{"formula": "Ga₃P₂As(112̄0) surface", "sg": "P3m1", "case": "5.9 Å thin film", "xc": "vdW-DF-cx", "theoretical minimum direct energy gap [eV]": 0.672}
{"formula": "SrCaTi₂O₆", "sg": "I4̄2m", "xc": "r2SCAN", "cell parameter a [Å]": 5.442, "c [Å]": 7.841}
{"formula": "2H-SnS₂", "sg": "P3̄m1", "case": "two-dimensional crystal, 5 monolayers", "xc": "PET-OMAD-S+D3(BJ) (machine-learned potential)", "energy of cleavage [J m⁻²]": 0.52}
{"formula": "MoSe₂", "case": "two-dimensional crystal", "xc": "r2SCAN", "ionization energy [eV]": 5.54}
{"formula": "Ga₃AlN₃P", "sg": "P3m1", "xc": "PBEsol+D3", "near-Fermi-level density of states (DOS, window half-width ≈ 0.4 eV) [states/eV per atom]": 0.065}
{"formula": "W₂Re₂S₄Te₃Se", "sg": "Pm", "xc": "PBE", "theoretical Eg [eV]": 0.00}
{"formula": "InAlO3", "sg": "P63/mmc", "xc": "PBE0@PBE", "theoretical minimum direct energy gap [eV]": 5.039}
{"formula": "NaAgSc₂TeSe₃", "sg": "Pmmm", "xc": "PET-MAD-S 1.6 (machine-learned potential)", "bulk elastic modulus [GPa]": 79}
{"formula": "SiSSe", "sg": "P3m1", "case": "Al_Si center, on 1 of 9 sublattice sites", "xc": "PBE+D3(BJ)", "remark": "doubtful: the moment doesn't fit the electron count, so bands are partly filled on this k-mesh", "total magnetic moment per cell [Bohr magnetons]": 0.768, "highest spin magnetic moment among all atomic sites [Bohr magnetons]": 0.078}
{"formula": "MnP-type PtGe", "sg": "Pnma", "xc": "LDA", "near-Fermi-level density of states (DOS, window half-width ≈ 0.2 eV) [states/eV per atom]": 0.248}
{"formula": "Sc₂In₂GaN₅", "sg": "R3m", "case": "neutral Oᵢ center, cell size N_atoms = 30", "xc": "PBEsol", "theoretical max. energy gap near EF [eV]": 1.694, "theoretical E_gap (HOMO-LUMO) [eV]": 1.694}
{"formula": "YIrC₂(110) surface", "sg": "Amm2", "case": "8.5 Å thin film", "xc": "optB88-vdW", "theoretical Eg [eV]": 0.27}